Computed values

| compound | symmetry | case | method | remark | result |
|---|---|---|---|---|---|
| NiSiO3 | C2/c | neutral O vacancy (site 1 of 3), 40-atom cell | DD-RSH-CAM | doubtful: the run may have ended in a false, metastable or unconverged electronic or spin state | calculated width of the largest electronic gap close to EF 5.494 eV; calculated energy gap between occupied and unoccupied states 5.494 eV; M_tot per cell 14 Bohr magnetons |
| MnCo3Ga4 | P4/mmm | (110) surface, 3.9 Å film | PBEsol+SOC | - | WF 4.7 eV |
| Ta2NbV2N5 | P3m1 | Ti on the vanadium site (site 1 of 2), 1 in 8 | r²SCAN+SOC | - | electronic DOS in a window of about ±0.4 eV centered on the Fermi energy 0.245 states/eV per atom |
| Fe6Ga2Al(100) slab | C2/m | 7.9 Å film | r²SCAN+rVV10 | doubtful: it includes the strain energy of another functional's geometry | surface energy 2.1 J m-2 |
| LiBa2Sr2B3N6 | Fmmm | - | HSE12s | - | calculated bandgap energy 3.3 eV |
| PtAgCu2 | P4/mmm | - | EAM (force field) | doubtful: it relaxed to a cell whose proportions differ from the given one's by over 8% | softest optical mode frequency at q = 0 (negative if unstable) 81.32 cm⁻¹ |
| MgY2Ag | Fm-3m | Cu on the Ag site, 1 in 8 | rVV10 | - | electronic DOS in a window of about ±0.4 eV centered on the Fermi energy 1.084 states/eV per atom |
| CsSnSbBr6 | P312 | (11-20) surface, 7.4 Å film | HSE06 | - | electron affinity 3.2 eV |
| CaZn | Cmcm | neutral C at an interstitial site, 24-atom cell, Zn-rich | PET-OMat-S (machine-learned potential) | - | formation energy 1.3 eV |
| Cu2CdSnSSe3 | Cm | - | HSE06 | - | calculated energy gap between occupied and unoccupied states 0.819 eV |
| gillardite (H6Cu3NiO6Cl2) | - | - | PBEsol+DMFT | - | largest long-lived d-shell local moment in the paramagnetic state 1.836 Bohr magnetons; largest instantaneous d-shell moment m_inst 1.878 Bohr magnetons |
| Y8BTe4S3 | R-3m | neutral Y vacancy (3-fold site), 32-atom cell, from the pure elements | PET-OMAD-S (machine-learned potential) | - | formation energy 1.9 eV |
| MnCo3Ni6 | P2_1/m | - | MEAM (force field) | - | volume per atom 11 Å³/atom |
| ordered Sr0.75Ca0.25S | P4/mmm | - | r2SCAN | - | ΔEf -2.5 eV per atom |
| MgCu2SnSe4(010) slab | Pmn2_1 | 14.0 Å film | HISS+SOC | doubtful: the k-points may have missed a band edge, or a crossing of bands | calculated min. direct gap 0.173 eV |
| BiAt | C2/m | Se on the Bi site (3-fold site), 1 in 12 | HSE06+D3(BJ) | doubtful: it includes the strain energy of another functional's geometry | energy of substitution 0.2 eV |